reaction AlH3(N(CH3)3)* → AlH3* + N(CH3)3* on Rh(111) precovered with 1.9 acac per nm², 1.57 nm² cell, acac: acetylacetonate
functional: optB88-vdW//rev-vdW-DF2
remark: the same calculation in rev-vdW-DF2 missed its lab check on clean surfaces' barriers; it may split as it lands; the barrier may be too high, as the path starts above the reactants' lowest state; only an estimate, as no saddle converged
E_a from the adsorbed reactant: 2.27 eV

surface reaction Si2Cl6* → SiCl2SiCl3* + Cl* on silicon-terminated tetragonal MoSi2(112) precovered with 3.2 N(CH3)2/nm², 1.24 nm² cell
functional: rev-vdW-DF2
remark: this method missed its lab check on clean surfaces' barriers; the barrier may be too low, as DFT didn't follow the whole path
E_a from the adsorbed reactant: 0.87 eV
transition-state energy relative to the gas-phase reactant: 0.29 eV

formation of a CH3C(CH2)(CH3)N ligand from surface-bound Mo((CH3)3CN)2(N(CH3)2)2 with loss of H*, giving Mo(CH3C(CH2)(CH3)N)((CH3)3CN)(N(CH3)2)2* on Mo(110) with a 14.3 Al/nm² precoverage, 1.75 nm² cell
functional: r²SCAN+rVV10//rev-vdW-DF2
remark: the same calculation in rev-vdW-DF2 missed its lab check on clean surfaces' barriers
E_a from the adsorbed reactant: 1.19 eV
transition-state energy relative to the gas-phase reactant: -1.36 eV
E_TS(covered) − E_TS(clean), both relative to the gas phase: 3.11 eV

reaction Ir(CH2CHCHCH2)(Cp)* → Ir(cyclo[CCHCHCHCH])(CH2CHCHCH2)* + H* on Ir(211) precovered with 5.5 H per nm², 1.82 nm² cell
functional: RPBE//rev-vdW-DF2
E_a from the adsorbed reactant: 1.38 eV
transition-state energy relative to the gas-phase reactant: 0.20 eV
E_TS(covered) − E_TS(clean), both relative to the gas phase: 1.69 eV

CH3C(O)CHC(CH2)O* dissociation to CH2C(O)CHC(CH2)O* + H* on the RuAl(110) surface exposing both Al and Ru
functional: r²SCAN+rVV10//rev-vdW-DF2
remark: the same calculation in rev-vdW-DF2 missed its lab check; the slab's lower magnetic state isn't used
E_a from the adsorbed reactant: 0.29 eV

decomposition of surface-bound CH3CH(CH3)OH to surface-bound CH3CH(CH3)O and H on Ru(0001) with 5.9 coadsorbed Cl atoms per nm², 1.02 nm² cell
functional: optB88-vdW//rev-vdW-DF2
remark: the same calculation in rev-vdW-DF2 missed its lab check on clean surfaces' barriers
E_a from the adsorbed reactant: 1.06 eV
E_TS(covered) − E_TS(clean), both relative to the gas phase: 0.12 eV

the reaction Hf(NH2)F4* → HfF4* + NH2* on Hf/N-terminated HfN(100)
functional: RPBE//rev-vdW-DF2
E_a from the adsorbed reactant: 1.38 eV

reaction AlH3(N(CH3)3)* → AlH3* + N(CH3)3* on Al/Ni-terminated NiAl(110) precovered with 0.6 iPr-amd per nm², 1.64 nm² cell, iPr-amd: N,N'-diisopropylacetamidinate
functional: rev-vdW-DF2
remark: this method missed its lab check on clean surfaces' barriers; only an estimate, as no saddle converged
E_a from the adsorbed reactant: 0.66 eV
transition-state energy relative to the gas-phase reactant: -1.24 eV

reaction AlH(acac)* → AlH* + acac* on Al/Cu-terminated θ-CuAl2(101), acac: acetylacetonate
functional: RPBE//rev-vdW-DF2
E_a from the adsorbed reactant: 0.86 eV

reaction cyclo[C(CHC)CCHCHCH]* → cyclo[CCCHCHCH]* + CHC* on Al-terminated Ni2Al3(10-11)
functional: rev-vdW-DF2
remark: this method missed its lab check
E_a from the adsorbed reactant: 1.63 eV

reaction SiH3CH3* → CH3* + SiH3* on Ru/Si-terminated CsCl-type RuSi(110) precovered with 3.1 PF3 per nm², 0.97 nm² cell
functional: RPBE//rev-vdW-DF2
remark: it may split as it lands; the surface itself rearranges
E_a from the adsorbed reactant: 1.48 eV

the reaction Si3H8* → SiH3SiHSiH3* + H* on Si-terminated tetragonal WSi2(112) precovered with 14.5 Si per nm², 1.24 nm² cell
functional: r²SCAN+rVV10//rev-vdW-DF2
remark: the same calculation in rev-vdW-DF2 missed its lab check on clean surfaces' barriers; the surface itself rearranges; the layer rearranges into a lower form than its reference; an adsorbed state may be short-lived; the search may have missed a lower arrangement of the layer
E_a from the adsorbed reactant: 0.41 eV

formation of AlCl2* and Cl* from AlCl3* on the Al/Co-terminated CoAl(110) slab with PF3 preadsorbed at a surface density of 3.3 nm⁻², 0.91 nm² cell
functional: RPBE//rev-vdW-DF2
remark: further bonds break past the saddle
E_a from the adsorbed reactant: 0.43 eV
transition-state energy relative to the gas-phase reactant: 0.19 eV
E_TS(covered) − E_TS(clean), both relative to the gas phase: 0.68 eV

formation of SiH2N(CH3)2* and H* from SiH3N(CH3)2* on the Ni/Si-terminated NiSi(111) slab with CO preadsorbed at a surface density of 8.6 nm⁻², 1.16 nm² cell
functional: RPBE//rev-vdW-DF2
remark: the surface itself rearranges; the barrier may be too high, as the path starts above the reactants' lowest state; the layer rearranges into a higher form than its reference, and a lower one may exist; the reactant is unbound in this method, so this means little
E_a from the adsorbed reactant: 1.20 eV

bond scission in Co(CO)4* to give Co(CO)3* and CO* on Si-terminated CoSi2(111) with a pre-existing H adlayer of 8.1 atoms per nm², 1.12 nm² cell
functional: rev-vdW-DF2
remark: this method missed its lab check on clean surfaces' barriers; the layer has a lower arrangement that the search missed
E_a from the adsorbed reactant: 0.54 eV
transition-state energy relative to the gas-phase reactant: -1.37 eV

surface reaction SiF3CH3* → CH3* + SiF3* on C54 TiSi2(131) (Si/Ti termination, a < b < c setting)
functional: optB88-vdW//rev-vdW-DF2
remark: the same calculation in rev-vdW-DF2 missed its lab check; DFT didn't follow the whole path
E_a from the adsorbed reactant: 1.08 eV
transition-state energy relative to the gas-phase reactant: 0.21 eV

the reaction Co(CH2CHCH2)(CO)3* → Co(CH2CHCH)(CO)3* + H* on Co/Si-terminated CoSi(100) precovered with 14.1 Si per nm², 1.56 nm² cell
functional: rev-vdW-DF2
remark: this method missed its lab check on clean surfaces' barriers; the surface itself rearranges
E_a from the adsorbed reactant: 1.07 eV

PtO(CH2CHCH2)* dissociation into PtO* and CH2CHCH2* on Pt(111)
functional: rev-vdW-DF2
remark: this method missed its lab check; DFT didn't follow the whole path
E_a from the adsorbed reactant: 0.50 eV